DFT results

## Ti2TaMoC3 (P1)
r2SCAN results
density of states within about 0.4 eV of the Fermi energy: 0.391 states/eV per atom
E_rel (reference: P-1 ordering, 80% unlike pairs): -6.018 meV/atom

## Sn4Ag3Co5Zr4 (P-43m)
MS2 results
density of states within about 0.4 eV of the Fermi energy: 0.480 states/eV per atom
spin polarisation in the vicinity of the Fermi level: -31.51 %
maximum site-projected spin moment: 1.549 μB